crystal  system  method  remark  result
Si0.5Ge0.5(100)-(2×1), with one Cl on each dimer atom  one impact of a neutral 25 eV Ar atom, incident along the normal, on a line that passes 0.53 Å from Cl 2.0 Å above the top and 1.22 Å from Ge at the top, slab at 0 K, depths below the host's highest atom, negative above it  r2SCAN molecular dynamics  one trajectory, not a mean  increase in potential energy at t = 205.9 fs 12.95 eV; increase in potential energy at t = 331.9 fs 12.13 eV
initially bare Si(100), with buckled dimers (p(2×2)), then modified (added HF: 5.1 per nm²)  recoil ejection of SiF2 from the surface, kick along the outward normal to the group SiF2 as a whole, which has 2 Si-Si bonds to the surface and whose Si lies 1.37 Å below the highest atom, 1.18 nm² cell at 0 K, one trajectory after a recoil of 5.607 eV  r2SCAN molecular dynamics  -  increase in potential energy at t = 13.3 fs 0.80 eV; increase in potential energy at t = 28.3 fs 2.09 eV; increase in potential energy at t = 47.8 fs 3.54 eV; increase in potential energy at t = 83.8 fs 4.76 eV; increase in potential energy at t = 155.8 fs 3.96 eV; increase in potential energy at t = 220.3 fs 4.42 eV
bare (111) face of Pt  one impact of a neutral 6.8 eV Xe atom, incidence angle 30° from the surface normal, impact parameters 0.83 and 1.94 Å to two top-layer Pt atoms, slab at 0 K, depth measured from the topmost host atom, positive inward  r2SCAN molecular dynamics  one trajectory, not a mean  increase in potential energy at t = 126.4 fs 2.42 eV; increase in potential energy at t = 162.4 fs 2.52 eV; increase in potential energy at t = 198.4 fs 2.84 eV; increase in potential energy at t = 234.4 fs 2.69 eV; increase in potential energy at t = 270.4 fs 2.59 eV; increase in potential energy at t = 306.4 fs 2.02 eV
bare (110) face of W  one impact of a neutral 25 eV Ar atom, incident perpendicular to a 0 K slab, targeted 0.1 Å from the middle of the widest opening between the top atoms, undeflected path passing 1.57 Å from one top W atom and 1.73 Å from another, depths positive below and negative above the uppermost host atom  r2SCAN molecular dynamics  one trajectory, not a mean  increase in potential energy at t = 423.4 fs 6.75 eV